Computed values

| Crystal | Space group | Functional | Remark | ΔH<sub>mix</sub> relative to InGaAl<sub>2</sub>O<sub>6</sub> (Cm) and InGaSc<sub>2</sub>O<sub>6</sub> (Cm) [meV/atom] |
|---|---|---|---|---|
| InGaScAlO6 | Cm | PBE | doubtful: the cell and its end members may not have kept one structure | 6.400 |